| formula | space group | system | method | result |
|---|---|---|---|---|
| (0 1 0) ordered AlP0.5As0.5 surface | Cm | d_slab = 17.9 Å | GGA-PBE | mean distance to the nearest neighbour 2.394 Å; distance between the film's outermost nuclei 16.51 Å; shortest distance between two atoms 2.332 Å |
| HfSSe | P3m1 | sheet, 4-layer-thick film | PBE+D3(BJ) | mean distance to the nearest neighbour 2.585 Å; height between the outermost atoms 20.85 Å; mean spacing of the layers 5.935 Å |
| WSTe | R3m | sheet, 1 monolayer | PBE+D3(BJ) | mean distance to the nearest neighbour 2.524 Å; height between the outermost atoms 3.407 Å; lattice constant a 3.324 Å |
| BiSbS3 | P21/m | sheet, 2 layers | PBE+D3(BJ) | mean distance to the nearest neighbour 2.666 Å; height between the outermost atoms 15.73 Å; mean spacing of the layers 9.163 Å |
| Co-Ti compound CoTi | - | (110) film, roughly 8 Å in thickness, outermost Ti sites occupied by Al | GGA-PBE | mean distance to the nearest neighbour 2.473 Å; height between the outermost atoms 6.181 Å; distance from a replaced site to the nearest atom of the rest of the film 2.575 Å |
| (1 1 0) ordered Hf0.5Ti0.5GeSi surface | F222 | d_slab = 6.6 Å | GGA-PBE | mean distance to the nearest neighbour 2.513 Å; distance between the film's outermost nuclei 6.190 Å; shortest distance between two atoms 2.435 Å |
| cobalt nickel silicide (Co2NiSi6) | Immm | (1 0 0)-oriented surface, d_slab = 3.8 Å | GGA-PBEsol | mean distance to the nearest neighbour 2.279 Å; distance between the film's outermost nuclei 2.100 Å; shortest distance between two atoms 2.268 Å |
| rock-salt YAs | Fm-3m | (001) surface, 5.8 Å film | GGA-PBE | mean distance to the nearest neighbour 2.872 Å; distance between the film's outermost nuclei 3.092 Å; shortest distance between two atoms 2.872 Å |
| lead cadmium telluride (PbCdTe2) | R-3m | (11-20)-oriented surface, d_slab = 4.4 Å | GGA-PBEsol | mean distance to the nearest neighbour 2.824 Å; distance between the film's outermost nuclei 2.446 Å; shortest distance between two atoms 2.776 Å |
| (10-10) hexagonal NiS surface | - | d_slab = 11.9 Å | GGA-PBE | mean distance to the nearest neighbour 2.340 Å; distance between the film's outermost nuclei 10.84 Å; shortest distance between two atoms 2.325 Å |
| Al4P2AsSb | R3m | (11-20) surface, 6.0 Å film | GGA-PBEsol | mean distance to the nearest neighbour 2.397 Å; distance between the film's outermost nuclei 4.967 Å; shortest distance between two atoms 2.322 Å |
| 3R-TaS2 | - | sheet, 2-layer-thick film | PBE+D3(BJ) | mean distance to the nearest neighbour 2.469 Å; height between the outermost atoms 9.117 Å; mean spacing of the layers 5.979 Å |
| (1 1 0) Nb2CN surface | P4/mmm | d_slab = 4.4 Å | GGA-PBEsol | mean distance to the nearest neighbour 2.162 Å; distance between the film's outermost nuclei 2.430 Å; shortest distance between two atoms 2.118 Å |
| Mn-Zn-Al compound Mn2ZnAl | P4/mmm | (1 1 0)-oriented surface, d_slab = 5.7 Å | GGA-PBEsol | mean distance to the nearest neighbour 2.560 Å; distance between the film's outermost nuclei 4.071 Å; shortest distance between two atoms 2.538 Å |
| yttrium scandium indium nitride (YSc2InN4) | I-4m2 | (1 0 0)-oriented surface, d_slab = 11.6 Å | GGA-PBEsol | mean distance to the nearest neighbour 2.220 Å; distance between the film's outermost nuclei 9.401 Å; shortest distance between two atoms 2.163 Å |
| In3PAs2 | P3m1 | (11-20) surface, 4.3 Å film | GGA-PBE | mean distance to the nearest neighbour 2.570 Å; distance between the film's outermost nuclei 2.811 Å; shortest distance between two atoms 2.511 Å |